| crystal | symmetry | system | functional | remark | result | experimental value |
|---|---|---|---|---|---|---|
| As1 Ga1 P1 Tl1 | R3m, No. 160 | (11-20) surface plane, 4.1 Å slab | hybrid DFT (HSE06) | - | calculated E_g (direct) 2.117 eV | - |
| zinc-blende CdTe | F-43m | (110) surface, 11.7 Å film | DFT (PBE) | - | E_vac − E_CBM 4.0 eV | CdTe (F-43m): electron affinity 4.4 eV (approximate value) |
| Mn1 Si1 Y1 | P4/nmm, No. 129 | (100) surface plane, 3.9 Å slab | DFT (PBEsol) | - | highest spin magnetic moment among all atomic sites 1.952 μ_B | - |
| Ga | Cmce, No. 64 | (010) surface plane, 3.8 Å slab | DFT (PBEsol) | - | surface energy σ 0.7 J m-2 | Ga (Cmce): mean surface energy 0.77 J/m² (293 K) |
| C2 Si1 Ta1 | R3m, No. 160 | - | DFT (r2SCAN) | doubtful: it includes the strain energy of another functional's geometry | ΔH_f 0.0 eV per atom | - |
| hcp Cu | - | (0001) surface plane, 4.1 Å slab | MS2 | - | density of electronic states g(E) within roughly 0.2 eV on either side of the Fermi level 0.347 states/eV per atom | - |
| Cd1 S4 Se1 Te1 Zn5 | Cm, No. 8 | - | PBE+D3(BJ) | - | effective mass of electrons 0.14 m_e | - |
| Co1 Ni1 Si2 | P21, No. 4 | (001) surface plane, 8.9 Å slab | DFT (r2SCAN) | - | WF 4.7 eV | - |
| InGaSSe | - | neutral Ga vacancy in a sheet, 36-atom cell | vdW-DF-C09 | - | net spin magnetic moment per cell 1 μ_B; highest spin magnetic moment among all atomic sites 0.047 μ_B | - |
| Ge2 Ni3 Pt1 Si2 | Pm, No. 6 | - | DFT (PBEsol) | - | cell parameter a 5.321 Å; unit cell dimension b 3.442 Å; lattice parameter c 11.59 Å; ∠(a, c) of the conventional cell 90.14 deg | - |
| Ag2 O1 | - | thin film exposing the (111) face, about 8 Å thick, with selenium in place of the outermost oxygen | revPBE | - | E_vac − E_CBM 4.4 eV | - |
| C4 Si3 W1 | P3m1, No. 156 | - | r2SCAN+SOC | - | density of electronic states g(E) within roughly 0.2 eV on either side of the Fermi level 0.213 states/eV per atom | - |